First-principles data

When ordered Cs0.5K0.5O [Pmn21] is calculated with hybrid DFT (HSE06), the computed minimum vertical gap between the valence and conduction bands is 3.18 eV.
We ran DFT (r2SCAN) on Cs2LiPO4 [Cmc21] and found that its formation enthalpy is -2.4 eV/atom.
When Ba2BiCuO6 [Fm-3m] is calculated with DFT (r2SCAN), the computed band gap is 0.0 eV.
We ran r2SCAN+rVV10 on EuAlBS4 [I222] and found that its cell volume per atom is 21 Å³/atom.
When Pb2La2O7 [Cmc21] is calculated with DD-r2SCANH with spin-orbit coupling, the computed band gap is 2.3 eV.
When HfTi2N3Cl3 [P2/c] is calculated with r2SCAN+rVV10, the calculated density is 4.45 g/cm^3, the energy relative to the most stable decomposition products is 17 meV per atom and the atomisation energy per atom is 5.84 eV/atom.
We ran DFT (r2SCAN) on KGdSiS4 [P21] and found that its cell volume per atom is 25 Å³/atom.
We ran DFT (r2SCAN) on RbRuIO6 [Imma] and found that its largest atomic magnetic moment is 0.91 μ_B, its magnetic polarization J is 0.00 T and its FM stabilisation energy against the most favourable competing order is -136.3 meV per magnetic atom.
When HfIrSi [P-62m] (compare: structure) is calculated with DFT (PBEsol), the PBEsol band gap is 0.00 eV. As measured, HfIrSi (C37 (Co2Si type), Pnma) has a band gap of 0 eV (a metal, no gap).
We ran G0W0@r2SCAN (with r2SCAN's spin-orbit coupling added) on ordered In0.5Ga0.5As [I-42d] and found that its computed lowest direct G₀W₀ quasiparticle gap including SOC is 0.76 eV and its computed direct QP gap minus fundamental QP gap (G_0W_0, SOC included) is 0.00 eV.
We ran DFT (r2SCAN) on Sr2V2O5 [P4/mmm] and found that its formation enthalpy is -2.8 eV/atom.
When NaAlTe2 [I4/mcm] is calculated with DFT (PBE), the calculated density is 4.27 g/cm^3, the energy relative to the most stable decomposition products is 11 meV per atom and the atomisation energy per atom is 3.01 eV/atom.